{"compound": "adsorbate-free W(110)", "system": "surface W atom (bonded to H and 10 W, and to C of the adsorbate; level with the adsorbate-free surface's top heavy atom) beside intact adsorbed MeCHO, at a coverage of 0.88/nm²", "method": "r2SCAN ΔSCF on r2SCAN+rVV10 geometries", "remark": "its lab check passed, but had no case like this", "W 4f7/2 core-level binding energy (CLBE, Fermi-level reference, aligned to one measured peak) [eV]": 31.26, "tungsten 4f7/2 core-electron binding energy shift (ΔCEBE) from the same level in the substrate [eV]": -0.13, "initial-state part of BE(W 4f7/2) − BE(substrate W 4f7/2) [eV]": 0.01, "final-state relaxation term in BE(W 4f7/2) − BE(substrate W 4f7/2) [eV]": -0.14}